First-principles data

Ag-doped monoclinic ZrO2 (P21/c) with Ag on 6.25% of cation sites and charge-compensating vacancies on 4.69% of O sites, unstressed, disorder represented by a single Zr30Ag2O61 quasirandom cell by r2SCAN (remark: not checked against measurements) -> min(apc, bpc, cpc) 5.161 Å, intermediate pseudo-cubic cell parameter 5.220 Å, longest edge of the pseudocubic cell 5.346 Å
amorphous InGaZnO4 with 6.9 OH per nm², surface O atom (bonded to Ga and In, and to C of the adsorbate; 2.6 Å below the adsorbate-free surface's top heavy atom) beside intact adsorbed CO, coverage 0.86 per nm² by HSE06 ΔSCF on r²SCAN+rVV10 geometries (remark: its lab check passed, but had no case like this; one small patch, and a learned potential made the glass; the surface is metastable, as it has a lower form; at best metastable, as a reacted form is lower; a bond of the surface opens) -> binding energy Eb of the oxygen 1s level with respect to the vacuum level of the surface without adsorbates (calibrated to one measured line) 536.64 eV, EB(O 1s) − EB(substrate O 1s) 2.10 eV
the reaction COOH* → CO2* + H* on Mo/Si-terminated tetragonal MoSi2(110) by rev-vdW-DF2 (remark: not checked against measurements) -> ΔE_rxn (species adsorbed separately) -0.31 eV
bare C54-TiSi2(001), reaction HfCl4 → HfCl3* + Cl*, 1.57 nm² cell by RPBE//r²SCAN+rVV10 (remark: r2SCAN+rVV10 missed its lab check on barriers; an unconfirmed saddle; other bonds change too; the saddle may be that of another motion; the slab has a lower form) -> Ea from the adsorbed state 0.12 eV, apparent activation energy relative to the separated reactants -1.59 eV
gas-phase dissociation TeMe(vinyl)⁺ → Te(vinyl)⁺ + CH3 by ωB97M-V//ωB97X-D3(BJ) (remark: not checked against measurements) -> fragmentation energy at 0 K 2.78 eV
amorphous HfO2 with 6.7 OH per nm², reaction [C6H5N]H* + Hf(NEtMe)4 → [C6H5N]Hf(NEtMe)3* + HNEtMe (Hf(NEtMe)4 = tetrakis(ethylmethylamido)hafnium) at a full inhibitor layer of aniline (bound by aniline + OH* → C6H6N* + H2O; 4.2 per nm²), less one molecule per cell,, 1.19 nm² cell, gas at 10 Pa by transition-state theory on rev-vdW-DF2//r²SCAN+rVV10 (remark: not checked against measurements; crowded by its periodic images; one patch of a glass that a learned potential made; with estimated vibrations) -> Arrhenius parameter Ea for the rate constant from the adsorbed state at 250 °C 1.00 eV, log10(k/s⁻¹) from the adsorbed state at 250 °C 3.3
PhSH adsorbed on hydroxylated α-Al2O3(0001), with 15.3 bridging OH per nm², non-dissociative adsorption, θ = 0.73 nm⁻² by rev-vdW-DF2//r²SCAN+rVV10 (remark: not checked against measurements) -> Ead (negative values indicate attraction to the surface) -0.70 eV
low quartz (silica), vacancy–vacancy complex (V(O)–V(Si)), spin state with total moment 1 μB for defect charge -1 and 0 μB for defect charge -2 by HSE06 (remark: it has rearranged away from the named sites; such values missed their lab check) -> emission FWHM at 0 K for electron capture in charge state -1 0.67 eV
zinc oxide (ZnO), hafnium-on-zinc substitution (Hf(Zn)), 1E20 defects/cc, defect charge +2, free-carrier scattering off by HSE06 (partly with r²SCAN force constants) + T-matrix and Boltzmann transport (remark: the same calculation in r2SCAN missed its lab check on dopants that give free carriers; the defect's scattering is probably a little low; the change in the bonds probably reaches beyond the atoms calculated) -> lattice thermal conductivity perpendicular to the c axis at 300 K 28.5 W/m·K, lattice thermal conductivity along the c axis at 300 K 26.7 W/m·K
CH3 adsorbed on Si-terminated IrSi(011) (axes b < a < c) precovered with 3.2 (Cp) per nm², 1.57 nm² cell by RPBE//rev-vdW-DF2 (remark: the same calculation in rev-vdW-DF2 missed its lab check on clean surfaces) -> adsorption energy, with more negative values meaning stronger binding -1.77 eV
CN* decomposition to C* and N* over carbon-covered Ir(111) (3.9 C adatoms per nm²), supercell area of 1.03 nm² by harmonic transition-state theory on r²SCAN+rVV10//rev-vdW-DF2 (remark: the same calculation in rev-vdW-DF2 missed its lab check on clean surfaces' barriers; the barrier may be too high, as the path starts above the reactants' lowest state; the layer rearranges into a higher form than its reference, and a lower one may exist; the search may have missed a lower arrangement of the layer) -> log10 of the forward rate constant in s⁻¹ at 200 °C -11.4, log10 of the forward rate constant in s⁻¹ at 300 °C -7.3, log10 of the forward rate constant in s⁻¹ at 400 °C -4.5, log10 kb (s⁻¹ per site, unit coverages) at 300 °C -2.1
interstitial O in a stack of monoclinic HfO2(010) between W(110) electrodes with 5.6 more O per nm², N = 9.4×10¹³ cm⁻², 1.5 Å from the electrode's outermost plane at interface 1 by HSE06 (remark: one site in one model; not checked against measurements) -> formation energy with EF at the electrode Fermi level, relative to O2 molecules -3.79 eV
NH2/NH-terminated amorphous Si3N4 (4.3 NH2/nm², 4.3 NH/nm²), RuO4 adsorbed on a full inhibitor layer of 1,2,4-triazole (bound by triazole + NH2* → C2H2N3* + NH3; 3.4 per nm²), less one molecule per cell,, 1.16 nm² periodic slab, gas held at 10 Pa by transition-state theory on r²SCAN+rVV10 (remark: not checked against measurements; one patch of a glass that a learned potential made; the slab has a lower form; with estimated vibrations) -> log10 of the equilibrium fractional coverage by the intact molecule at 250 °C, ignoring reactions -6.2
AlN(0001), with NH2 on three in four of the top Al atoms and NH3 on the rest, reaction NH2* + Hacac → acac* + NH3 (Hacac = acetylacetone (enol)), 1.00 nm² cell, gas at 10 Pa by transition-state theory on optB88-vdW//r²SCAN+rVV10 (remark: r2SCAN+rVV10 missed its lab check on sticking probabilities; an upper limit; from a constrained structure, not a true saddle; the polar slab has an unscreened field; with estimated vibrations) -> log10(k/s⁻¹) from the adsorbed state at 250 °C -25.6
reaction TiFCl3(g) + e⁻ → TiFCl2⁺(g) + Cl⁻(g) + e⁻ by PBE0-D3(BJ)//ωB97X-D3(BJ) (remark: not checked against measurements) -> thermodynamic energy threshold E_thr at 0 K 9.43 eV
gas-phase dissociative electron attachment e⁻ + AsMe2 → AsMe + CH3⁻ by ωB97M-V//ωB97X-D3(BJ) (remark: not checked against measurements) -> thermodynamic energy threshold E_thr at 0 K 2.51 eV
4H-SiC [P63mc], F on C's site next to a vacancy of Si, 4H polytype, charge +1, spin 1, on the hexagonal site of Si and the quasi-cubic site of C, about Cs symmetry, nucleus: F with 2 Si at 1.88 Å, part of the defect, 3.27 Å from the atom with the most spin by HSE06 (remark: rough, as it's sensitive to the k-mesh; in a test radical the isotropic part was over 25% off the all-electron value) -> smallest-magnitude principal value of the ¹⁹F hyperfine tensor -17.1 MHz, principal value of A(¹⁹F) with the second-largest magnitude -17.9 MHz, ¹⁹F hyperfine A-tensor eigenvalue with the largest absolute value -20.4 MHz, core contribution to the ¹⁹F Fermi-contact hyperfine coupling -1.20 MHz
dissociative electron capture by gaseous ZnFI to give ZnI⁻ and atomic fluorine by PBE0-D3(BJ)//ωB97X-D3(BJ) (remark: not checked against measurements) -> thermodynamic energy threshold E_thr at 0 K 2.69 eV
AlSb [F-43m], interstitial N by HSE06 -> dNN(N–Al) at q = +1 1.82 Å, dNN(N–Al) at q = 0 1.80 Å, dNN(N–Al) at q = -1 1.78 Å, dNN(N–Al) at q = -3 1.91 Å
a 2-atom Mo cluster on Si(100)-(2×1), with one Cl on each dimer atom, lowest form found, including any reaction with the surface by r²SCAN+rVV10 (remark: may include a change of the surface itself; it reacts with the surface, and a lower structure may well be missing) -> shortest Mo-Mo internuclear distance in the cluster 2.27 Å, min. distance to a surface chlorine atom 2.26 Å, net Hirshfeld spin moment of the cluster 0.0 μ_B, E_adh (vs. isolated cluster at its as-adsorbed geometry, positive if bound) 5.64 eV
amorphous 3:1:1 indium-gallium-zinc oxide, In atom (bonded to 5 O at 2.06 to 2.18 Å), defect-free, melt-quenched sample 3 by r2SCAN (remark: such values missed their lab check, which had only other elements; a learned potential made the glass) -> C_Q(¹¹⁵In) 255 MHz, η (EFG) 0.61
aqueous ionization of [Pb(OH)(H2O)4]⁺ to [Pb(OH)2(H2O)2] and H⁺ accompanied by H2O loss by DLPNO-CCSD(T)/CBS//B3LYP-D4 plus ωB97M-V/SMD solvation with no outer waters and a literature proton hydration energy (remark: the same calculation in ωB97M-V/SMD missed its lab check; the method's mean absolute error on like measurements is 4.4 log units) -> acidity constant pK_a at 25 °C 8.5
gallium arsenide (GaAs), phosphorus-on-gallium substitution (P(Ga)), q = +1, 1 unpaired spin by HSE06 (remark: from a small supercell, whose images affect the defect strongly) -> shortest P–As interatomic distance 2.44 Å, bond-stretching force constant k between P and its nearest As neighbor 4.6 eV/Å², P–As distance (2nd to 4th nearest As atoms) 2.45 Å, k_stretch(P–As) for the 2nd–4th closest As atoms to P 3.0 eV/Å²
gold (Au), substitutional zinc atom (Zn(Au)) by RPBE (remark: the same calculation in PBEsol missed its lab check) -> elastic dipole P, with Pij = P δij (positive for expansion of the host) -2.3 eV
gas-phase conversion of TiI4 to Ti(HCOO)I3 via protonolysis by HCOOH with release of HI by transition-state theory with Eckart tunneling on r²SCAN-D4//ωB97X-D3(BJ) (remark: the same calculation in ωB97M-V missed its lab check on rates) -> log10 of the bimolecular rate constant in cm³/(molecule·s) at 100 °C (high-pressure limit) -17.3, log10 of the bimolecular rate constant in cm³/(molecule·s) at 200 °C (high-pressure limit) -16.5, log10 of the bimolecular rate constant in cm³/(molecule·s) at 300 °C (high-pressure limit) -16.0, log10 of the bimolecular rate constant in cm³/(molecule·s) at 400 °C (high-pressure limit) -15.6
polar orthorhombic Pca2₁ HfO2 with Al on an Hf site paired with a vacant O site at the 180° domain wall on (100), with the tetragonal pattern reversed and the polar layers in register, charge +1, defect at (0, 0, 0) and (0.25, -0.25, -0.25) of the non-polar parent's cell, 3-fold O site, one defect per 51 Å² of wall by HSE06 on r²SCAN+rVV10 geometries (remark: not checked against measurements; the defect partly reverses its neighbours; the defect changes its form as the wall passes; uncorrected for its images' field, which can attract the wall) -> abs(E_domain 1 − E_domain 2) of the defect 0.659 eV
aqueous cleavage of the Ge-Ge bond of GeH3-GeH3 (a cluster model of germanium) by HF2⁻, with 3 extra water molecules treated explicitly, 1 mol L⁻¹ etchant, direct pathway involving no adduct by PBE0-D3(BJ)/SMD//B3LYP-D4 (remark: this method missed its lab check) -> relative Gibbs energy of the pre-reactive complex (25 °C, separated reactants as zero) 29.1 kJ/mol, Gibbs free energy of the intermediate (bond cleaved, new group on the central atom) relative to the separated reactants at 25 °C 146.0 kJ/mol, ΔGPC relative to isolated reactants (T = 25 °C) 43.8 kJ/mol
amorphous SiO2 on rutile SnO2(101), O atom (bonded to 3 Sn at 2.06 to 2.07 Å; 5.8 Å into the rutile SnO2 from the interface) in a stack by HSE06 (remark: one small model of the interface) -> IAO partial charge on O in the ground state -0.89 e
the aqueous cleavage of the P-O bond of PH(O)(OCH2CH3)-OCH2CH3 by acid hydrolysis with H3O⁺, 3 further explicit waters, etchant at 1 mol/L, associative path by ωB97M-V/C-PCM//B3LYP-D4 (remark: this method missed its lab check; the change with temperature is unreliable; a lower path may exist; probably too high, as the hydronium must stay beside the bond) -> log10 k (Eyring, per bond, k in s⁻¹, 80 °C, 1 M etchant) -5.8, log10 k (Eyring, per bond, k in s⁻¹, 160 °C, 1 M etchant) -4.0
gas-phase ionizing electron–ZrCl3(NC4H8) collision yielding ZrCl3 + NC4H8⁺ + 2e (fragment ion rearranged), ligand: pyrrolidino by r²SCAN-D4//ωB97X-D3(BJ) (remark: not checked against measurements) -> thermodynamic energy threshold E_thr at 0 K 9.04 eV
Ru(C2H5)Cp(CO)2 adsorbed on Ru(0001) precovered with 7.5 O per nm², 1.59 nm² cell by r²SCAN+rVV10//rev-vdW-DF2 (remark: the same calculation in rev-vdW-DF2 missed its lab check on clean surfaces; an adsorbed state may be short-lived) -> adsorption energy, with more negative values meaning stronger binding -2.23 eV, change in adsorption energy relative to the clean surface (positive = weaker binding) 1.08 eV
ZrO2 (Pca2₁) doped with Sn at 6.25% of the cation sublattice, zero pressure, single Zr30Sn2O64 SQS realization, uniform (no nucleation or domain walls) switching via Pbcm with through-plane O displacement past the cations by HSE06 on r²SCAN+rVV10 geometries (remark: not checked against measurements) -> switching barrier Eb 164.3 meV per formula unit